Computed values

## Ca6InO8 (space group Fm-3m), neutral In-on-Ca antisite, 30-atom cell
hybrid DFT (HSE06) results
electronic DOS in a window of about ±0.4 eV centered on the Fermi energy: 0.298 states/eV per atom

## InGa2As2Sb (space group I-4m2), (100) surface, 6.3 Å film
hybrid DFT (HSE06) results
E_vac − E_VBM: 5.0 eV